Computed values

1. α-germanium, Fe_i, at the measured lattice, charge +1, spin 3/2, about C3v symmetry, nucleus: Ge with 4 Ge at 2.44 to 2.45 Å, 4.73 Å from the atom with the most spin, mean of 3 alike: PBEsol on HSE06 geometries (remark: the isotropic part lacks core polarization) isotropic ⁷³Ge hyperfine constant -1.39 MHz, ⁷³Ge dipolar hyperfine constant T (A∥ = a_iso + 2T) -0.13 MHz